First-principles data

Within rev-vdW-DF2, HfZrTiS3Se3 (Cm, No. 8) is found to have an atomic volume of 22.5 Å³/atom.
A (100) slab of Cd5SSe4 (I-4, No. 82) (19.1 Å thick film) was studied in DFT (PBEsol), where its E_vac − E_VBM equals 5.57 eV.